DFT results

H atom elimination from FeH2(CO)4 upon gas-phase electron capture to leave the FeH(CO)4⁻ anion
functional: r²SCAN-D4//ωB97X-D3(BJ)
remark: not checked against measurements; the double hybrid and the other functionals disagree
thermodynamic threshold (T = 0 K): -0.05 eV

SiMe2(NMe2)2 adsorbed on fluorinated monoclinic HfO2(-111), with 18.3 F per nm², adsorbed as the whole molecule, 0.76 per square nanometre
functional: HSE06-D3//r²SCAN+rVV10
remark: not checked against measurements; the surface is metastable, as it has a lower form; a bond of the surface opens
E_slab+ads − E_slab − E_ads,free: -2.05 eV

*CH3N(CH3)CHCH(CH3)O → *CH3CHCHN(CH3)CH3 + *O on the Ni/Si-terminated NiSi(111) facet
functional: harmonic transition-state theory on rev-vdW-DF2
remark: this method missed its lab check on barriers
200 °C forward rate constant, log10(k/s⁻¹): 3.5
300 °C forward rate constant, log10(k/s⁻¹): 5.2
400 °C forward rate constant, log10(k/s⁻¹): 6.5
log10 of the reverse rate coefficient in s⁻¹ per surface site at 300 °C, for unit coverages of the reacting species: -4.1

clean RuAl(110) slab, F atom (bonded to Al and Ru of the surface) of reacted CF (split into C (on Al and Ru) and F (on Al and Ru)), at a coverage of 1.00/nm²
functional: PBEsol ΔSCF on r²SCAN+rVV10 geometries
remark: its lab check passed, but had no case like this; other products may be lower
F 1s core-level binding energy relative to EF (calibrated against one experimental peak): 684.27 eV

Pd(111) with one Pd atom 2.3 Å below the surface replaced by Ag
functional: rev-vdW-DF2
remark: this method missed its lab check on pure metals
Ag_Pd defect formation energy with chemical potentials from solid Ag and solid Pd: -0.08 eV
energy of segregation from the corresponding site 4.5 Å deep to this site (negative if favorable): -0.06 eV

gaseous tris(tert-butyl)gallium (Ga(tBu)3), Ga atom (bonded to 3 C), isolated molecule
functional: PBEsol ΔSCF on r²SCAN+rVV10 geometries
remark: its lab check passed, but lacked some of these elements; its calibration, in a metal, may not carry over
vacuum-referenced Ga 2p3/2 core-level binding energy calibrated against one experimental peak: 1122.38 eV

silicon-I, carbon-aluminum pair (C_i–Al_Si), ground-state configuration in each charge state
functional: r²SCAN
minimum principal component of the elastic dipole tensor for q = 0 (positive = expansive): -4.0 eV
intermediate eigenvalue of the elastic dipole tensor in charge state 0 (positive for lattice expansion): 9.6 eV
largest principal value of the elastic dipole tensor in charge state 0 (positive for lattice expansion): 15.4 eV

rutile-phase TiO2 doped substitutionally with 1 N in place of O and interstitially with 1 H per 8 formula units, lowest in energy of the arrangements tried, relaxed to σij = 0, Cm space group
functional: GGA-PBEsol
remark: not checked against measurements; its symmetry isn't settled
lowest Γ-point optical phonon frequency (25-atom cell, no LO-TO splitting): 8 cm-1
highest optical phonon frequency at q = 0 (25-atom cell, no non-analytical correction): 3106 cm-1

clean (0001) facet of Co, reaction MoO2Cl2 → MoO2Cl* + Cl* at a full inhibitor layer of acetic acid (bound by AcOH → C2H3O2* + ½ H2; 6.8 per nm²), supercell area 1.47 nm², p_gas = 10 Pa
functional: transition-state theory on rev-vdW-DF2//r²SCAN+rVV10
remark: not checked against measurements; from a constrained structure, not a true saddle; the adsorbed precursor is ionized, so this holds only at about one per cell; the product can fall back, so it assumes a further step that takes 1 s; the top may be a constrained point on the way into the layer; with estimated vibrations
log10 of the net turnover frequency in s⁻¹ at 250 °C, neglecting competing reactions: -14.4
log10 of the net turnover frequency in s⁻¹ at 400 °C, neglecting competing reactions: -14.2
log10 of the net turnover frequency in s⁻¹ at 550 °C, neglecting competing reactions: -14.0

clean (110) facet of W, full inhibitor layer of benzoic acid (bound by PhCOOH → C7H5O2* + ½ H2), in-plane cell area 1.48 nm², areal density of 2.0 molecules/nm²
functional: r²SCAN+rVV10
diameter of the largest gap after removing the most weakly bound molecule: 6.6 Å
vdW surface coverage fraction: 0.88
maximum opening diameter: 1.3 Å
average adsorbate height above the surface (to the top atom of each molecule): 2.9 Å

indium zinc oxide (amorphous, 1 In per 5 Zn), O atom (bonded to 4 Zn; 3.09 Å from the defect) at an O vacancy (charge 0; the missing O was bonded to 4 Zn; nearest metals Zn at 1.7 Å, Zn at 1.9 Å, Zn at 2.1 Å, Zn at 2.8 Å and Zn at 2.9 Å)
functional: HSE06 on r²SCAN geometries
remark: such values missed their lab check; a learned potential made the glass; it may ionize in a larger cell
NQCC C_Q for ¹⁷O: 3.43 MHz

one V adatom on a free-standing one-layer h-BN sheet with a single B vacancy whose 3 rim atoms are O in place of the host atoms, at the relaxed adatom position
functional: r²SCAN+rVV10
QB(V): 0.22 e
Hirshfeld spin population of V, N↑ − N↓: 4.36 Bohr magnetons
total spin moment of the cell: 5 Bohr magnetons
nearest-neighbor V–O distance: 2.19 Å

gaseous SeMeBr, name: bromo(methyl)selenium
functional: ωB97M-V without VV10//ωB97X-D3(BJ)
dipole moment: 2.05 D

deposition of RhAl(s) from Rh(CH2CHCH2)3(g) and 3 AlH(CH3)2(g), releasing 2 Al(CH3)3(g) and 3 CH3CHCH2(g)
functional: ωB97M(2) with measured sublimation enthalpies and rev-vdW-DF2's formation energy of the solid
remark: the same calculation in ωB97M-V missed its lab check
enthalpy of reaction at 298 K: -5.12 eV

ferroelectric orthorhombic phase of HfO2 with 75% Zr on cation sites, the dopants filling neighbouring cation layers perpendicular to [100] one after another, zero stress, Zr24Hf8O64 supercell, lowest-energy unconstrained polarization switching path found for 32 formula units
functional: r²SCAN+rVV10
remark: not checked against measurements
ferroelectric switching energy barrier: 50.5 meV per formula unit

wurtzite Zn0.67Mg0.33O with Sr on 8.33% of the cation sites, stress-free, one quasi-random Zn28Mg16Sr4O48 cell, uniform polarization reversal through the layered hexagonal structure
functional: r²SCAN
remark: the same calculation in r2SCAN+rVV10 missed its lab check; real films switch at far lower fields
theoretical intrinsic coercivity from the steepest slope of the polarization-reversal path, forward: 13.2 MV/cm
theoretical intrinsic coercivity from the steepest slope of the polarization-reversal path, backward: 14.2 MV/cm

pair of neutral Be and C atoms in vacuum, unrestricted formalism, lowest electronic state obtained
functional: scalar-relativistic r²SCAN
excess of α over β electrons at an interatomic distance of 1.2 Å: 2
excess of α over β electrons at an interatomic distance of 1.3 Å: 4
excess of α over β electrons at an interatomic distance of 1.4 Å: 4

InGaZnO4 (amorphous, low density, 5.24 g/cm³), In atom (with a share of the trapped electrons; neighbours O at 2.29, 2.41 and 2.50 Å; nearest metal Zn at 3.04 Å; 2.51 Å from the defect) at interstitial H (charge -1; as a hydroxyl; nearest metals In at 2.5 Å, In at 2.7 Å, Zn at 2.8 Å, In at 2.8 Å and In at 3.1 Å)
functional: r²SCAN ΔSCF
remark: not checked against measurements; a learned potential made the glass; metals trap two of the electrons, and in HSE06 such forms are almost never as stable as charge +1; includes a lasting rearrangement of the glass; without the cell's charged background, about 0.2 eV higher per unit of positive charge
In 3d BE shift vs. mean In BE of the defect-free film: -0.32 eV

NH2NH* → NHNH* + H* on Cu(111)
functional: rev-vdW-DF2
remark: not checked against measurements
surface reaction energy ΔE, each adsorbate in its own cell: 0.73 eV

the gas-phase dissociation CF3CF=CHF → CF3CCHF + F, parent molecule: (Z)-1,2,3,3,3-pentafluoropropene
functional: r²SCAN-D4//ωB97X-D3(BJ)
remark: not checked against measurements
dissociation energy at 0 K: 5.07 eV

pair of neutral Sn and Os atoms in vacuum, lowest-energy electronic state found
functional: scalar-relativistic r²SCAN
excitation energy from the lowest to the next electron configuration found at 2 Å: 0.13 eV
excitation energy from the lowest to the next electron configuration found at 2.2 Å: 0.15 eV

CaHg2 (P6/mmm), r2SCAN structure
functional: r²SCAN + SOC + Boltzmann transport with a constant mean free path
remark: the same calculation in r2SCAN missed its lab check
low-field Hall coefficient R0 for H ∥ a at T = 295 K: 0.687 ×10⁻¹⁰ m³/C
weak-field ordinary Hall constant at 295 K for a c-axis field (positive if hole-like): 9.13 ×10⁻¹⁰ m³/C
directionally averaged low-field Hall coefficient R0 at T = 295 K: 3.50 ×10⁻¹⁰ m³/C

surface step CH3N(ads) → CH3(ads) + N(ads) on CsCl-structured RuSi(110) with mixed Ru/Si termination
functional: RPBE//rev-vdW-DF2
activation energy from the adsorbed reactant: 1.92 eV

adsorbate-free InP(001) in the 2×4 mixed-dimer structure, neutral N atom on P's site, lateral cell area of 2.77 nm²
functional: r²SCAN+rVV10
Bader charge of the N atom (in the third atomic layer): -1.47 e
Bader charge of the N atom (in the fifth atomic layer): -1.46 e
Bader charge of the N atom (in the seventh atomic layer): -1.46 e